crystal & space group & system & method & substitutional energy [eV] \\
\hline
NbRhPtCu & I$\bar{4}$m2 & palladium substituting for rhodium, 1 in 8 & r²SCAN & 0.23 \\
Ru$_5$Si$_3$ & Pbam & cobalt substituting for ruthenium (next to 7 Ru and 6 Si), 1 in 20 & GGA-PBEsol & -0.14 \\